Simulation summary

| crystal | functional | result |
|---|---|---|
| (10-13) grain boundary in Ru, second form, with S in hole 1 and S for its tight atom | PET-MAD (a learned potential) | segregation energy per point defect -0.723 eV; grain boundary energy -0.123 J/m2; excess free volume 1.05 Å |
| a Σ17(530) grain boundary in Cu with C in hole 1 and C for its roomy atom, in a 2-fold cell | PET-MAD (a learned potential) | segregation energy per point defect 0.0703 eV; grain boundary energy 0.937 J/m2; excess free volume 0.463 Å |
| Σ3(111) grain boundary in Mo with O at interstitial sites 2 and 3 | r2SCAN (relaxing) | segregation energy per point defect -2.24 eV; excess free volume 0.901 Å; specific GB resistivity γ 1.827 fΩ m² |
| (10-14) grain boundary in Ru with interstitial C at site 1 | r2SCAN | segregation energy per point defect -1.66 eV; grain boundary energy 0.872 J/m2; excess free volume 0.385 Å; specific GB resistivity γ 0.6754 fΩ m² |
| a Σ11(113) grain boundary in Cu with S for its tight atom | PET-MAD (a learned potential) | segregation energy per point defect 0.145 eV; excess free volume 1.61 Å |
| Σ5(210) CSL boundary in Mo decorated with C at interstice no. 3 | PET-MAD (a learned potential) | segregation energy per point defect -2.17 eV; excess free volume 0.414 Å |
| Ru(10-11) GB with O_Ru at the expanded site | r2SCAN (relaxing) | segregation energy per point defect -0.38 eV; grain boundary energy 0.13 J/m2; excess free volume 1.01 Å; specific GB resistivity γ 1.049 fΩ m² |
| (20-21) ruthenium grain boundary decorated with carbon in interstice 1 and oxygen in interstice 2 | r2SCAN | segregation energy per point defect -0.989 eV; excess free volume 0.538 Å; specific GB resistivity γ 0.9054 fΩ m² |